DFT results

wet-etch step in which HCl in water breaks the Ge-F bond of Ge(OH)3-F, associative mechanism, 3 additional explicit waters, preformed etchant complex at 1 mol/L
functional: LC-ωPBE-D3(BJ)/SMD//B3LYP-D4
remark: this method missed its lab check
Gibbs energy barrier at 25 °C (largest rise from the reactants or any minimum reached first): 31.8 kJ/mol
log10 of the Eyring rate per bond in s⁻¹ (25 °C, 1 mol/L of preassociated etchant): 7.2

silicon nitride wet-etch step in which water, aided by H2SO4, cleaves the Si-N bond of the model cluster Si(NHSiH3)2(OH)-NHSiH3 in aqueous solution, associative mechanism, 3 additional explicit waters, preformed etchant complex at 1 mol/L
functional: LC-ωPBE-D3(BJ)/SMD//B3LYP-D4
remark: this method missed its lab check; ωB97M-V's Si-N barriers are far below those from measured etch rates
Gibbs energy barrier at 25 °C (largest rise from the reactants or any minimum reached first): 31.5 kJ/mol
log10 of the Eyring rate per bond in s⁻¹ (25 °C, 1 mol/L of preassociated etchant): 7.3

the aqueous cleavage of the Si-O bond of Si(OH)3-OGe(OH)3 (a cluster model of SiGe's oxide) by H3PO4, 3 further explicit waters, etchant at 1 mol/L, associative path
functional: ωB97M-V/C-PCM//B3LYP-D4
remark: this method missed its lab check
Gibbs energy barrier at 25 °C (largest rise from the reactants or any minimum reached first): 67.7 kJ/mol
log10 of the Eyring rate per bond in s⁻¹ (25 °C, 1 mol/L of etchant): 0.9

Ge–Si bond cleavage in GeHF2-SiH3 (a cluster model of SiGe) by HF in aqueous solution, 3 added explicit waters, c(etchant) = 1 mol/L, associative path instead of the lowest path located
functional: r²SCAN-D4/SMD//B3LYP-D4
remark: this method missed its lab check; ωB97M-V's barriers for Ge and SiGe are far above those from measured etch rates
Gibbs energy barrier at 25 °C (largest rise from the reactants or any minimum reached first): 162.4 kJ/mol

the aqueous cleavage of the Si-O bond of Si(OSiH3)2(OCH3)-OSiH3 (a cluster model of SiO2) by HF with H3O⁺, 3 further explicit waters, etchant at 1 mol/L, its parts already together, an alternative to the lowest path found, associative path
functional: ωB97M-V/C-PCM//B3LYP-D4
remark: this method missed its lab check
Gibbs energy barrier at 25 °C (largest rise from the reactants or any minimum reached first): 61.5 kJ/mol

the aqueous oxidation of the Ge-Ge bond of GeHF2-GeH3 (a cluster model of germanium) by HO2⁻, 3 further explicit waters, etchant at 1 mol/L, multistep oxidation
functional: ωB97M-V/C-PCM//B3LYP-D4
remark: this method missed its lab check; probably too high, as this functional overestimates saddles with a long O-O bond; ωB97M-V's barriers for Ge and SiGe are far above those from measured etch rates
Gibbs energy barrier at 25 °C (largest rise from the reactants or any minimum reached first, even off the path): 100.4 kJ/mol
log10 of the Eyring rate per bond in s⁻¹ (25 °C, 1 mol/L of etchant): -4.8

Si–N bond cleavage by aqueous H2PO4⁻ in the silicon nitride cluster model Si(NHSiH3)2(OH)-NHSiH3, with 3 extra explicit water molecules and 1 M etchant, via an associative route
functional: ωB97M-V/C-PCM//B3LYP-D4
remark: this method missed its lab check; ωB97M-V's Si-N barriers are far below those from measured etch rates
Gibbs energy barrier at 25 °C (largest rise from the reactants or any minimum reached first): 55.2 kJ/mol
log10 of the Eyring rate per bond in s⁻¹ (25 °C, 1 mol/L of etchant): 3.1

the aqueous cleavage of the Si-O bond of Si(OSiH3)2(OH)-OSiH3 (a cluster model of SiO2) by two HF, 3 further explicit waters, etchant at 1 mol/L, its parts already together, associative path
functional: ωB97M-V/SMD//B3LYP-D4
remark: this method missed its lab check
Gibbs energy barrier at 25 °C (largest rise from the reactants or any minimum reached first): 63.4 kJ/mol
log10 of the Eyring rate per bond in s⁻¹ (25 °C, 1 mol/L of preassociated etchant): 1.7

neutral Si–N hydrolysis of Si(NH2)F2-NH2 (Si3N4 cluster model) in water, model with 3 extra explicit waters, reacting associatively in pure water
functional: PBE0-D3(BJ)/SMD//B3LYP-D4
remark: this method missed its lab check; ωB97M-V's Si-N barriers are far below those from measured etch rates
Gibbs energy barrier at 25 °C (largest rise from the reactants or any minimum reached first): 34.5 kJ/mol
log10 of the Eyring rate per bond in s⁻¹ (25 °C, in pure water): 6.7

Ga–O cleavage reaction Ga(OH)2(H2O)–OSi(OH)3 + HF + H3O⁺ in water (gallium silicate cluster model), reactants plus 3 explicit H2O, preformed etchant complex conc. 1 M, incoming group attaches to the metal first
functional: r²SCAN-D4/SMD//B3LYP-D4
remark: this method missed its lab check; the metal has fewer neighbors than in many solids, so may react far more easily than its film; the metal may hold too few waters; ωB97M-V's barriers on metals are below measured ones; forms with a further bridge, which can be much lower, were left out
Gibbs energy barrier at 25 °C (largest rise from the reactants or any minimum reached first): 37.3 kJ/mol
log10 of the Eyring rate per bond in s⁻¹ (25 °C, 1 mol/L of preassociated etchant): 6.3

aqueous cleavage of the B-O bond of [B(OH)3-OSiH3]⁻ (a cluster model of borosilicate glass) by F⁻, dissociative reaction path, 1 M etchant, 3 added explicit waters
functional: LC-ωPBE-D3(BJ)/SMD//B3LYP-D4
remark: this method missed its lab check; continuum solvation is poor at so high a charge
Gibbs energy barrier at 25 °C (largest rise from the reactants or any minimum reached first): 72.8 kJ/mol
log10 of the Eyring rate per bond in s⁻¹ (25 °C, 1 mol/L of etchant): 0.0

aqueous oxidation of the Ge-Si bond of GeH-Si at a corner of a ten-atom cage cut from silicon and capped with H, as on a (111) face, with Si elsewhere (a cluster model of SiGe) by HO2⁻, multistep oxidation in 1 M etchant with 3 extra explicit solvent waters
functional: ωB97M-V/C-PCM//B3LYP-D4
remark: this method missed its lab check; ωB97M-V's barriers for Ge and SiGe are far above those from measured etch rates
Gibbs energy barrier at 25 °C (largest rise from the reactants or any minimum reached first): 49.8 kJ/mol
log10 of the Eyring rate per bond in s⁻¹ (25 °C, 1 mol/L of etchant): 4.1

neutral B–O bond hydrolysis in B(OH)2–OB(OH)2 (B2O3 cluster model) in water, model with 3 extra explicit waters, reacting associatively in pure water
functional: PBE0-D3(BJ)/SMD//B3LYP-D4
remark: this method missed its lab check
Gibbs energy barrier at 25 °C (largest rise from the reactants or any minimum reached first): 47.9 kJ/mol
log10 of the Eyring rate per bond in s⁻¹ (25 °C, in pure water): 4.4

Si-C bond breaking by HF in the water-solvated Si(OSiH3)2(OH)-CH3 cluster model of a low-permittivity organosilicate, 3 added explicit waters, c(etchant) = 1 mol/L, associative path instead of the lowest path located
functional: r²SCAN-D4/SMD//B3LYP-D4
remark: this method missed its lab check
Gibbs energy barrier at 25 °C (largest rise from the reactants or any minimum reached first): 156.4 kJ/mol

reaction of NH2OH, via its O atom, with the Ta2O5 cluster model TaO(OH)2-OTaO(OH)2 that breaks the Ta–O bond in aqueous solution, 3 extra explicit H2O, [etchant] = 1 M, incoming ligand coordinates to the metal first
functional: ωB97M-V/C-PCM//B3LYP-D4
remark: this method missed its lab check; the metal has fewer neighbors than in many solids, so may react far more easily than its film; the metal may hold too few waters; ωB97M-V's barriers on metals are below measured ones; forms with a further bridge, which can be much lower, were left out
Gibbs energy barrier at 25 °C (largest rise from the reactants or any minimum reached first): 76.9 kJ/mol
log10 of the Eyring rate per bond in s⁻¹ (25 °C, 1 mol/L of etchant): -0.7

the aqueous cleavage of the Zn-O bond of Zn(OH)(H2O)2-OSn(OH)3 (a cluster model of an oxide of In, Ga, Zn or Sn, such as IGZO or ITO) by OH⁻, 3 further explicit waters, etchant at 1 mol/L, hydrolysis
functional: PBE0-D3(BJ)/SMD//B3LYP-D4
remark: this method missed its lab check; the metal has fewer neighbors than in many solids, so may react far more easily than its film; the metal may hold too few waters; ωB97M-V's barriers on metals are below measured ones; forms with a further bridge, which can be much lower, were left out
Gibbs energy barrier at 25 °C (largest rise from the reactants or any minimum reached first): 57.1 kJ/mol
log10 of the Eyring rate per bond in s⁻¹ (25 °C, 1 mol/L of etchant): 2.8

the aqueous cleavage of the Si-N bond of Si(CH3)(NH2)2-NHSiH3 (a cluster model of SiCN) by water, 3 further explicit waters, in pure water, associative path
functional: LC-ωPBE-D3(BJ)/SMD//B3LYP-D4
remark: this method missed its lab check; ωB97M-V's Si-N barriers are far below those from measured etch rates
Gibbs energy barrier at 25 °C (largest rise from the reactants or any minimum reached first): 72.9 kJ/mol
log10 of the Eyring rate per bond in s⁻¹ (25 °C, in pure water): 0.0

H3O⁺-mediated Si–O bond hydrolysis in Si(OH)3–OSi(OH)3 (SiO2 cluster model) in aqueous solution, with 3 extra explicit water molecules and 1 M etchant, via an associative route
functional: ωB97M-V/SMD//B3LYP-D4
remark: this method missed its lab check; probably too high, as the hydronium must stay beside the bond
Gibbs energy barrier at 25 °C (largest rise from the reactants or any minimum reached first): 86.7 kJ/mol
log10 of the Eyring rate per bond in s⁻¹ (25 °C, 1 mol/L of etchant): -2.4
log10 of the second-order Eyring rate constant per bond in L mol⁻¹ s⁻¹ (25 °C, dilute limit): -2.4

aqueous cleavage of the Si-O bond of Si(OH)-O at a corner of the cage Si4O6, whose other corners bear H (a cluster model of SiO2) by F⁻, with 3 extra explicit water molecules and 1 M etchant, via an associative route
functional: PBE0-D3(BJ)/SMD//B3LYP-D4
remark: this method missed its lab check
Gibbs energy barrier at 25 °C (largest rise from the reactants or any minimum reached first): 38.1 kJ/mol
log10 of the Eyring rate per bond in s⁻¹ (25 °C, 1 mol/L of etchant): 6.1

F⁻-induced Si–O bond scission in the SiO2 model cluster SiF3-OSi(OH)2F in water, with 3 extra explicit water molecules and 1 M etchant, via an associative route
functional: LC-ωPBE-D3(BJ)/SMD//B3LYP-D4
remark: this method missed its lab check
Gibbs energy barrier at 25 °C (largest rise from the reactants or any minimum reached first): 43.5 kJ/mol
log10 of the Eyring rate per bond in s⁻¹ (25 °C, 1 mol/L of etchant): 5.2

Si–N scission by HF2⁻(aq) at Si(NH2)2-NH in cyclo-Si(NH2)2NH(SiH2NH)2 (Si3N4 cluster model), with 3 extra explicit water molecules and 1 M etchant, via an associative route
functional: ωB97M-V/C-PCM//B3LYP-D4
remark: this method missed its lab check; ωB97M-V's Si-N barriers are far below those from measured etch rates
Gibbs energy barrier at 25 °C (largest rise from the reactants or any minimum reached first): 57.5 kJ/mol
log10 of the Eyring rate per bond in s⁻¹ (25 °C, 1 mol/L of etchant): 2.7

aqueous Si-N bond scission in Si(NH2)3-NHSi(NH2)3 (a cluster representing silicon nitride) by HF in the presence of H3O⁺, associative mechanism, 3 additional explicit waters, preformed etchant complex at 1 mol/L
functional: LC-ωPBE-D3(BJ)/SMD//B3LYP-D4
remark: this method missed its lab check; probably overstates the barrier, as another protonated group would leave first; ωB97M-V's Si-N barriers are far below those from measured etch rates
Gibbs energy barrier at 25 °C (largest rise from the reactants or any minimum reached first): 54.7 kJ/mol
log10 of the Eyring rate per bond in s⁻¹ (25 °C, 1 mol/L of preassociated etchant): 3.2

F⁻-induced Ge–O bond scission in the GeO2 model cluster Ge(OH)F2-OGe(OH)3 in water, 3 added explicit waters, c(etchant) = 1 mol/L, associative path instead of the lowest path located
functional: LC-ωPBE-D3(BJ)/SMD//B3LYP-D4
remark: this method missed its lab check
Gibbs energy barrier at 25 °C (largest rise from the reactants or any minimum reached first): 38.3 kJ/mol

the aqueous cleavage of the Si-N bond of Si(NH2)2-NH in the ring Si(NH2)2NH(SiH2NH) (a cluster model of silicon nitride) by water, 3 further explicit waters, in pure water, associative path
functional: ωB97M-V/SMD//B3LYP-D4
remark: this method missed its lab check; ωB97M-V's Si-N barriers are far below those from measured etch rates
Gibbs energy barrier at 25 °C (largest rise from the reactants or any minimum reached first): 73.5 kJ/mol
log10 of the Eyring rate per bond in s⁻¹ (25 °C, in pure water): -0.1

the aqueous cleavage of the Ga-O bond of Ga(OH)2(H2O)-OZn(OH)(H2O)2 (a cluster model of an oxide of In, Ga, Zn or Sn, such as IGZO or ITO) by HF with H3O⁺, 3 further explicit waters, etchant at 1 mol/L, its parts already together, a path on which the metal first binds the new group
functional: LC-ωPBE-D3(BJ)/SMD//B3LYP-D4
remark: this method missed its lab check; the metal has fewer neighbors than in many solids, so may react far more easily than its film; the metal may hold too few waters; ωB97M-V's barriers on metals are below measured ones; forms with a further bridge, which can be much lower, were left out
Gibbs energy barrier at 25 °C (largest rise from the reactants or any minimum reached first): 61.7 kJ/mol
log10 of the Eyring rate per bond in s⁻¹ (25 °C, 1 mol/L of preassociated etchant): 2.0

H3O⁺-mediated Si–O bond hydrolysis in Si(OSiH3)F2–OSiH3 (SiO2 cluster model) in aqueous solution, with 3 extra explicit water molecules and 1 M etchant, via an associative route
functional: ωB97M-V/C-PCM//B3LYP-D4
remark: this method missed its lab check; probably too high, as the hydronium must stay beside the bond
Gibbs energy barrier at 25 °C (largest rise from the reactants or any minimum reached first): 90.2 kJ/mol
log10 of the Eyring rate per bond in s⁻¹ (25 °C, 1 mol/L of etchant): -3.0

cleavage of the Si–Si bond in the Si cluster model SiH(SiH3)2-SiH3 by aqueous NH2O⁻, with 3 extra explicit water molecules and 1 M etchant, via an associative route
functional: ωB97M-V/SMD//B3LYP-D4
remark: this method missed its lab check
Gibbs energy barrier at 25 °C (largest rise from the reactants or any minimum reached first): 65.2 kJ/mol
log10 of the Eyring rate per bond in s⁻¹ (25 °C, 1 mol/L of etchant): 1.4
log10 of the second-order Eyring rate constant per bond in L mol⁻¹ s⁻¹ (25 °C, dilute limit): 1.4

aqueous cleavage of the Si-Si bond of SiH2(OH)-SiH2PH2 (a cluster model of phosphorus-doped silicon) by HF2⁻, with 3 extra explicit water molecules and 1 M etchant, via an associative route
functional: DLPNO-CCSD(T)/CBS//B3LYP-D4 plus ωB97M-V/SMD solvation
remark: this method missed its lab check
Gibbs energy barrier at 25 °C (largest rise from the reactants or any minimum reached first): 76.0 kJ/mol
log10 of the Eyring rate per bond in s⁻¹ (25 °C, 1 mol/L of etchant): -0.5

neutral Si–N hydrolysis of Si(NH2)2F-NHSiH3 (Si3N4 cluster model) in water, in pure water, 6 extra waters treated explicitly, associative pathway other than the most favorable one found
functional: ωB97M-V/C-PCM//B3LYP-D4
remark: this method missed its lab check; ωB97M-V's Si-N barriers are far below those from measured etch rates
Gibbs energy barrier at 25 °C (largest rise from the reactants or any minimum reached first): 65.1 kJ/mol

breaking of the silicon-silicon bond in Si(SiH3)2(OH)-SiH3 (a molecular model of silicon) by NH3 under aqueous conditions, 3 additional explicit water molecules, 1 M etchant, direct pathway without adduct formation
functional: r²SCAN-D4/SMD//B3LYP-D4
remark: this method missed its lab check
Gibbs energy barrier at 25 °C (largest rise from the reactants or any minimum reached first): 123.0 kJ/mol
log10 of the Eyring rate per bond in s⁻¹ (25 °C, 1 mol/L of etchant): -8.8

aqueous cleavage of the Si-N bond of Si(NH2)2(OH)-NHSiH3 (a cluster model of silicon nitride) by acetic acid, 3 added explicit waters, c(etchant) = 1 mol/L, associative path instead of the lowest path located
functional: LC-ωPBE-D3(BJ)/SMD//B3LYP-D4
remark: this method missed its lab check; ωB97M-V's Si-N barriers are far below those from measured etch rates
Gibbs energy barrier at 25 °C (largest rise from the reactants or any minimum reached first): 55.5 kJ/mol

neutral Ge–Si bond hydrolysis in Ge(SiH3)(OH)2–SiH3 (SiGe cluster model) in water, alt. to lowest path found, direct mechanism with no adduct intermediate, pure H₂O, 3 additional explicit H₂O
functional: LC-ωPBE-D3(BJ)/SMD//B3LYP-D4
remark: this method missed its lab check; ωB97M-V's barriers for Ge and SiGe are far above those from measured etch rates
Gibbs energy barrier at 25 °C (largest rise from the reactants or any minimum reached first): 171.7 kJ/mol